Simulation summary

- GaIn3La3 (P-1, no. 2), neutral interstitial N atom, 28-atom simulation cell: HSE12s average DOS within approximately ±0.4 eV of the Fermi level 0.646 states/eV per atom